Calculated properties

With HSE06 on r2SCAN+rVV10 geometries, we obtain for paired Sc_Al and O_N substituents at the 180° DW on (11-20) in wz-AlN (the armchair inversion boundary, charge +1, defect at (0.333, 0.667, 0) and (0.333, 0.667, -0.5) of the non-polar parent's cell, one defect per 107 Å² of wall, wall moving held flat) (remark: not checked against measurements) a domain-wall propagation barrier in the absence of the defect, at equal wall area of 2.017 eV. With PBEsol on r2SCAN geometries, we obtain for a silicon atom occupying a carbon lattice site (SiC) in hexagonal Ti2AlC (space group P63/mmc) (remark: not checked against measurements) a solution energy of Si relative to bulk Si and diamond of 3.48 eV.